DFT results

- Bi4Se2S in R-3m, at 3 GPa: GFN1-xTB (tight binding) volume per atom 25.7 Å³ per atom
- Mg5SSe4 in R3m: DFT (PBEsol) E_form -1.25 eV/atom
- Zr2PdAl3 in R-3m, [1-100] axis strained uniaxially by -1.5%: DFT (PBEsol) volume per atom 16.9 Å³ per atom
- Ba2Cd2O2SeTe in P3m1: r2SCAN meta-GGA (remark: doubtful: two programs disagree under PBEsol) mean first-shell distance at the Cd site 2.127 Å